Calculated properties

Formula & Case & Functional & Remark & Ground-state QTAIM charge of Ru [e] & q$_{Bader}$(Ru) with the core hole (hole charge included) [e] \\
\hline
bare Ru(0001) surface & surface Ru atom (bonded to 9 Ru, and to I of the adsorbate; level with the adsorbate-free surface's top heavy atom; one of 3 alike) beside reacted EtI (split into C2H5 (on Ru) and I (on Ru)), adsorption density 0.99 nm⁻² & r²SCAN on r²SCAN+rVV10 geometries & other products may be lower & -0.01 & -0.29 \\